Computed values

Crystal	Symmetry	Theory	Result
CoCu2	I4/mmm	PBEsol	elastic constant C13 152.7 GPa; elastic constant C33 235.6 GPa; elastic constant C44 105.8 GPa; largest spin moment on one atom 1.571 μB; Poisson's ratio (Hill average) 0.340
tetragonal Cs2CuAuBr6	I4/mmm, no. 139	PBEsol	elastic constant C13 5.73 GPa; elastic constant C33 29.91 GPa; elastic constant C44 6.18 GPa; Poisson's ratio (Hill average) 0.275; longitudinal speed of sound in a polycrystal 2.253 km/s; transverse speed of sound in a polycrystal 1.256 km/s